crystal, space group, case, method, remark, result
Mo₃Al, "Pm3̄n, #223", "Cr₃Si structure, under uniaxial tensile stress along [110]", r2SCAN, -, volumetric strain at a tensile strain of 1% 0.4 %; volumetric strain at a tensile strain of 2.5% 1.1 %; volumetric strain at a tensile strain of 5% 2.3 %; volumetric strain at a tensile strain of 7.5% 3.5 %; volumetric strain at a tensile strain of 10% 4.7 %; volumetric strain at a tensile strain of 12.5% 5.8 %
4H-silicon carbide, -, "substitutional gold impurity at the silicon site (AuSi), 4H polytype, charge +1, spin 1, on the hexagonal site of Si, about Cs symmetry, nucleus: C with 4 Si at 1.88 to 1.89 Å, 6.38 Å from the atom with the most spin, mean of 3 alike", DD-PBE0 on HSE06 geometries, the ground state is unsure, ¹³C isotropic hyperfine parameter a_iso 6.48 MHz; b(¹³C) (where A∥ = a + 2b) 2.02 MHz; local spin population from Voronoi analysis 0.036 electrons
wurtzite AlN, P63mc, "interstitial N next to interstitial N, charge 0, C1 symmetry, local vibrational mode: the 2nd highest of 3, mainly a stretch of N-N", r2SCAN, -, harmonic isotopic shift on replacing both ¹⁴N atoms of the defect with ¹⁵N -23.8 1/cm; ¹⁴N → ¹⁵N isotope shift of the harmonic frequency for an N atom 1.39 Å from the defect N atom -12.7 1/cm
CoAl, Pm-3m, "in tension along [110], other stresses relaxed", RPBE, the same calculation in r2SCAN missed its lab check; in r2SCAN an instability sets in before the peak, ideal strength in tension (first peak of the true stress vs. strain curve) 32.6 GPa
surface reaction Al(CH₃)₂Cl(ads) + NiCl₂(ads) → Al(CH₃)₂Cl₂(ads) + NiCl(ads) on Al-terminated NiAl(100), -, -, optB88-vdW//rev-vdW-DF2, "the same calculation in rev-vdW-DF2 missed its lab check; only an estimate, as no saddle converged; further bonds break past the saddle", E_act vs. separately adsorbed reactants 0.29 eV
monoclinic hafnia, -, "scandium-lithium pair (Sc_Hf–Liᵢ), energetically preferred configuration in each charge state", DD-r2SCAN, not checked against measurements, "relaxation volume in charge state 0 2.4 Å^3; strain derivative of the formation energy in charge state 0 under tensile biaxial strain in the (001) plane -33 meV/%; strain derivative of the defect formation energy under uniaxial tension along [100], charge state 0 -41 meV/%"
MoO₂Cl₂ on the P-dimer-terminated InP(100)-(2×2) surface with one H on each dimer, -, "adsorbed as the whole molecule, 0.72 per square nanometre", ωB97M-V//r2SCAN+rVV10, not checked against measurements, "adsorption energy, defined as E(adsorbate/surface) − E(surface) − E(free adsorbate) -1.21 eV"
Ru (ruthenium), "P6₃/mmc, #194", "randomly distributed substitutional Ge on Ru sites, c = 6.2/100 per lattice site", PBEsol, -, "rms displacement u_rms of atoms from their lattice sites 0.04 Å; maximum principal strain relative to the perfect crystal at equal volume, in any cell, ±2 percentage points 0.3 %"
tetragonal perovskite PTO, -, "substitutional phosphorus impurity at the oxygen site (PO), 2c site, 2-fold coordinated by titanium, average site–Ti distance 1.97 Å", r2SCAN with HSE06 band edges, an unsure finite-size correction; the host's gap is unsure; this method missed its lab check, (-/5+) charge transition level above the VBM 1.73 eV; (-/5+) charge transition level below the CBM 1.33 eV
gaseous SnMe3(NHtBu), -, name: (tert-butylamido)trimethyltin, binary-encounter-Bethe (BEB) theory on G0W0 levels//ωB97X-D3(BJ), not checked against measurements, peak position of the electron-impact ionization cross section 70 eV
alpha-cristobalite SiO₂ (101) surface carrying 4.9 × 10¹⁴ single silanols/cm², -, "band of the antisymmetric Ru-C stretch of C bonded to O and Ru (mixed with the torsion of OH bonded to Si; one mode per cell) at the reacting site after the step Ru(chd)(CO)3 → Ru(chd)(CO)2* + CO (chd = 1,3-cyclohexadiene), A_cell = 1.6 nm²", r2SCAN+rVV10, not checked against measurements; the product may have lower forms, IR intensity per cell from the dynamic dipole normal to the surface 2.2 km/mol
an O vacancy with added H near the interface of amorphous HfO2 on amorphous SiO2, -, 2.0 Å into the amorphous HfO2 from interface 1, r2SCAN, one site in one model; a metastable level in HSE06; the glass itself may hold the carrier; includes a wider rearrangement of the stack; the same calculation in HSE06 missed its lab check, thermodynamic charge-state transition energy (0/-1) measured from the valence band top of amorphous HfO₂ 3.56 eV; thermodynamic charge-state transition energy (-1/-2) measured from the valence band top of amorphous HfO₂ 4.18 eV; thermodynamic charge-state transition energy (-2/-3) measured from the valence band top of amorphous HfO₂ 4.10 eV